ordered Si₀.₅Ge₀.₅ (P3m1), neutral V_Ge center (site 1 of 3), biaxially strained by +1.5% in the (0001) plane ({111} in cubic notation), cell of 24 atoms / PBEsol / net spin magnetic moment per cell 0.082 μ_B / maximum site-projected spin moment 0.008 μ_B
aluminum (Al), (101̄0)-oriented film, ~7 Å thick, outermost Al replaced by Ni / PBE / mean nearest-neighbour distance 2.514 Å / vertical distance between the top and bottom atoms 4.498 Å / minimum distance d_min from a substitution site to any atom in the rest of the slab 2.380 Å